According to DFT (r2SCAN), Pd2TlP2 (I4/mmm, No. 139) has a G-modulus of 18 GPa and a Young's modulus of 48 GPa.
At the r2SCAN+U level, FeInV2O8 (C2/m, No. 12) shows a G-modulus of 51 GPa and a Young's modulus of 129 GPa.
According to DFT (r2SCAN), B2AsP (P3m1, No. 156) has a G-modulus of 155 GPa and a Young's modulus of 348 GPa.
According to DFT (r2SCAN), YRu4Ge2 (P4_2/mnm, No. 136) has a G-modulus of 63 GPa and a Young's modulus of 171 GPa.